HSE06 ΔSCF on r2SCAN+rVV10 geometries predicts that a surface O atom (bonded to Y, and to Mo of the adsorbate; 1.0 Å above the adsorbate-free surface's top heavy atom) beside the adsorbed product of the step O-H* + MoO2Cl2 → O-MoO2Cl* + HCl on hydroxyl-terminated bixbyite Y2O3(111) with 3.1 bridging OH groups per square nanometer (surface coverage 0.52 nm⁻²) (remark: its lab check passed, but had no case like this; the product may have lower forms; less sure, as electrons probably drifted into a level that the hole pulls down) has an O 1s BE (vs. E_vac of the adsorbate-free surface, one-point calibration to experiment) of 535.87 eV and an O 1s CLS relative to the substrate component of 3.06 eV.

r2SCAN predicts that the As vacancy at the Ga core of the 30° Shockley partial in GaAs (F-43m) (Burgers vector 1/6⟨112⟩, line along ⟨110⟩, glide plane (111), core structure: glide set, with its core atoms paired along the line, one defect per 16.0 Å of line) (remark: this method missed its lab check in Si; includes the potential of a charged line, which depends on the cell) has a defect–dislocation binding energy for q = +1, positive for attraction of 1.11 eV and a defect–dislocation binding energy for q = -1, positive for attraction of 1.12 eV.

LAK on r2SCAN geometries predicts that a Zn atom (neighbours O at 1.90, 1.96, 2.01 and 2.10 Å; nearest metal Ga at 2.95 Å; 2.63 Å from the defect) at interstitial H (charge +1; as a hydroxyl; nearest metals Zn at 2.4 Å, Zn at 2.6 Å, Zn at 2.6 Å, Zn at 3.0 Å and Ga at 3.0 Å) in Ga-Zn-O in the amorphous phase (Ga:Zn at. ratio 1:5) (remark: such values missed their lab check; a learned potential made the glass) has a zinc-67 quadrupolar coupling C_Q of 21.9 MHz and an asymmetry ηQ of the quadrupole coupling tensor of 0.84.

LAK on r2SCAN geometries predicts that an O atom (bonded to 4 In; 3.45 Å from the defect) at interstitial H (charge -1; as H on metal; nearest metals In at 1.9 Å, In at 2.2 Å, In at 2.5 Å, In at 3.4 Å and In at 3.6 Å) in a-In–Ga–Zn–O with cation ratio In:Ga:Zn = 10:1:1 (remark: such values missed their lab check; a learned potential made the glass; usually not the lowest form at this charge; includes a lasting rearrangement of the glass) has an oxygen-17 quadrupolar coupling C_Q of 1.01 MHz.

r2SCAN gives t-HfO2 (space group P42/nmc) co-doped with 12.5% Y and 6.25% Si on cation sites plus 3.12% compensating V_O per O site (fully relaxed, single Hf26Y4Si2O62 SQS) (remark: the same calculation in r2SCAN+rVV10 missed its lab check; the tetragonal cell is distorted, and is tetragonal only on average; the cell is held, and may deform if free) a mean static dielectric constant at fixed strain of 31.9, a smallest principal value of εr^S (static) of 22.9, an intermediate principal static κ at fixed strain of 30.9 and a maximum principal value of the clamped static dielectric tensor (constant strain) of 41.9.

harmonic transition-state theory on r2SCAN+rVV10//rev-vdW-DF2 predicts that surface decomposition of SiCl2I* to SiCl2* + I* on the Si termination of tetragonal-phase WSi2(112) (remark: the same calculation in rev-vdW-DF2 missed its lab check on barriers; the saddle has no imaginary mode on a rigid slab; the surface itself rearranges) has a log10 of the forward rate constant in s⁻¹ at 200 °C of 11.0, a log10 of the forward rate constant in s⁻¹ at 300 °C of 11.2, a log10 of the forward rate constant in s⁻¹ at 400 °C of 11.4 and a log10 of the backward rate constant in site⁻¹ s⁻¹ at 300 °C and unit coverages of 6.4.

HSE06 predicts that a Ga dangling bond (backed by two As and one O) with Si in place of the Ga near the interface of Al2O3 on cation-terminated In0.5Ga0.5As(001) (0.4 Å into the In0.5Ga0.5As from interface 1, its upper cation-terminated (001) face against Al2O3) (remark: one site in one model; the defect moves or rebonds away from this site; this method missed its lab check) has an Et − Ev (+2/+1), In0.5Ga0.5As of 0.10 eV and an Et − Ev (+1/0), In0.5Ga0.5As of 0.28 eV.

HSE06 gives Sn on In's site with added H near the interface of amorphous Al2O3 on amorphous In3GaZn2O8 (0.0 Å into the amorphous Al2O3 from interface 1) (remark: one site in one model) a net spin polarization N↑ − N↓ in charge state +1 of 1 Bohr magnetons and a peak single-atom spin from Hirshfeld population analysis, on Sn, in the +1 charge state of 0.41 Bohr magnetons.

PBE0-D3(BJ) on r2SCAN+rVV10 geometries predicts that one CH4 molecule in phosphosilicate glass with one P to eight Si (modelled as Si32P4O74) (remark: not checked against measurements; the glass is a bond-switching model; in some cells the gas only turns or shifts at the saddle, or counted from a lower form of the glass, or one of the path's saddles is unconfirmed, so the barrier may be too low) has a median Ea for permeation (highest transition state on the easiest route through the glass vs. the free gas, n = 5 cells) of 1.28 eV and an energy barrier for diffusion along the easiest path through the glass (highest point minus lowest-energy site, median of 5 supercells) of 1.59 eV.

r2SCAN ΔSCF gives an O atom (neighbours Zn at 1.92 Å (which has 5 O), Zn at 2.04 Å (4 O), In at 2.17 Å (5 O), In at 2.18 Å (6 O); 2.52 Å from the defect) at interstitial H (charge -1; as H on metal; nearest metals In at 1.9 Å, In at 2.1 Å, Ga at 2.2 Å, Zn at 3.0 Å and Zn at 3.1 Å) in a-In–Ga–Zn–O with cation ratio In:Ga:Zn = 5:1:3 (remark: not checked against measurements; a learned potential made the glass; usually not the lowest form at this charge; without the cell's charged background, about 0.2 eV higher per unit of positive charge) an O 1s XPS binding energy shift vs. the mean over O atoms in the defect-free film of -0.09 eV.

LC-ωPBE-D3(BJ)/SMD//B3LYP-D4 gives Ge–O bond cleavage in Ge(OH)2F-OSiH3 (a cluster model of SiGe oxide) by HF in aqueous solution (3 additional explicit water molecules, 1 M etchant, associative mechanism) (remark: this method missed its lab check) a Δ‡G at 25 °C (greatest increase from the reactants or any preceding local minimum) of 35.6 kJ mol⁻¹ and a per-bond log10 TST rate (rate in s⁻¹) for 1 M etchant at T = 25 °C of 6.6.

optB88-vdW//rev-vdW-DF2 gives the reaction Ti(N(CH3)2)(NH3)* → Ti(N(CH3)2)* + NH3* on N/Ti-terminated TiN(100) (remark: this method puts whole depositions too far uphill) a ΔEr (each adsorbed species calculated separately) of 0.37 eV.

ωB97M-V/C-PCM//B3LYP-D4 predicts that the reaction of HBr with Ge(OH)3–OGe(OH)3 (model compound for GeO2) that cleaves the Ge–O linkage in aqueous solution (with 3 extra water molecules treated explicitly, 1 mol L⁻¹ preassembled etchant, via an associative pathway) (remark: this method missed its lab check) has a ΔG of the reactant complex vs. separated reactants (25 °C) of 4.6 kJ mol⁻¹, a relative Gibbs energy of TS1 (Ge-Br formation, 25 °C, separated reactants taken as zero) of 35.4 kJ mol⁻¹, a free energy of intermediate 1 (adduct) at 25 °C with respect to the separated reactants of 17.0 kJ mol⁻¹, a relative free energy at 25 °C of the adduct formed as the second intermediate, with the sum of the isolated reactants set to zero of 9.8 kJ mol⁻¹, a ΔG(TS3, Ge–O cleavage) vs. separated reactants at 25 °C of 31.9 kJ mol⁻¹ and a Gibbs free energy of the product complex relative to the separated reactants at 25 °C of 27.7 kJ mol⁻¹.

PBE0-D3(BJ) gives the gas-phase reaction TiHI3 → TiI2 + HI (remark: not checked against measurements; the saddle lies below the separated products; the functionals disagree widely; the products need a change of spin) an enthalpy of activation, ΔH‡, at T = 298 K for one step of 179.0 kJ mol⁻¹ and a one-step activation entropy at 298 K and 1 bar of 29 J/(mol K).

ωB97M-V//ωB97X-D3(BJ) predicts that the gas-phase dissociation VF3⁻ → VF2 + F⁻ (remark: not checked against measurements) has a ΔE_diss(0 K) of 3.59 eV.

ωB97M-V//ωB97X-D3(BJ) gives the gas-phase dissociative electron attachment e⁻ + InPhCl2 → InCl2⁻ + Ph (remark: not checked against measurements) a minimum energy thermochemically required for the reaction at 0 K of -0.17 eV.